Calculated properties

Os2BeSi in #123 / r²SCAN / calculated density: 14.76 g cm⁻³ / cohesive energy: 6.42 eV atom⁻¹ / D(E_F): 0.49 per eV per atom
NaAlSeS in Ima2 / r2SCAN+rVV10 / calculated density: 3.16 g cm⁻³ / formation energy ΔE_cp relative to the most competing phases: 28 meV atom⁻¹ / cohesive energy: 3.95 eV atom⁻¹
TlAuO2 in #122 / GGA-PBEsol / calculated density: 11.85 g cm⁻³ / D(E_F): 0.32 per eV per atom
Li2BaAg2Bi2 in #166 / r2SCAN+rVV10 / calculated density: 7.35 g cm⁻³ / formation energy ΔE_cp relative to the most competing phases: 29 meV atom⁻¹ / cohesive energy: 2.98 eV atom⁻¹ / D(E_F): 0.10 per eV per atom
KTa2S4 in #25 / r2SCAN+rVV10 / calculated density: 5.69 g cm⁻³ / formation energy ΔE_cp relative to the most competing phases: -6 meV atom⁻¹ / cohesive energy: 5.67 eV atom⁻¹ / D(E_F): 0.31 per eV per atom
La2CBr in #194 / r²SCAN / calculated density: 6.10 g cm⁻³ / formation energy ΔE_cp relative to the most competing phases: -21 meV atom⁻¹ / cohesive energy: 5.31 eV atom⁻¹ / D(E_F): 0.46 per eV per atom
RbZnAlP2 in I-4m2 / r²SCAN / calculated density: 3.47 g cm⁻³ / formation energy ΔE_cp relative to the most competing phases: -18 meV atom⁻¹ / cohesive energy: 3.16 eV atom⁻¹
HfSiTe4 in C2/m / r2SCAN+rVV10 / calculated density: 6.11 g cm⁻³ / formation energy ΔE_cp relative to the most competing phases: 55 meV atom⁻¹ / cohesive energy: 4.06 eV atom⁻¹
Cs3Tl(TeO3)2 in #143 / r²SCAN / calculated density: 5.18 g cm⁻³ / formation energy ΔE_cp relative to the most competing phases: 21 meV atom⁻¹ / cohesive energy: 3.58 eV atom⁻¹
LiScO2 in #141 / r2SCAN+rVV10 / calculated density: 3.47 g cm⁻³ / formation energy ΔE_cp relative to the most competing phases: -72 meV atom⁻¹ / cohesive energy: 6.18 eV atom⁻¹
PbGeBr2Cl2 in #4 / rev-vdW-DF2 / calculated density: 5.13 g cm⁻³ / formation energy ΔE_cp relative to the most competing phases: 22 meV atom⁻¹
LiPd2Si in #225 / r²SCAN / calculated density: 8.00 g cm⁻³ / cohesive energy: 4.29 eV atom⁻¹ / D(E_F): 0.38 per eV per atom
AlOF in #31 / r²SCAN / calculated density: 3.67 g cm⁻³ / formation energy ΔE_cp relative to the most competing phases: 94 meV atom⁻¹ / cohesive energy: 5.90 eV atom⁻¹
CaMgF4 in Cmc21 / r²SCAN / calculated density: 3.15 g cm⁻³ / cohesive energy: 5.20 eV atom⁻¹
KNaRhH5 in #25 / r²SCAN / calculated density: 2.69 g cm⁻³ / cohesive energy: 2.72 eV atom⁻¹
ScRh2Pb in #139 / r²SCAN / calculated density: 11.14 g cm⁻³ / cohesive energy: 5.12 eV atom⁻¹ / D(E_F): 0.276 per eV per atom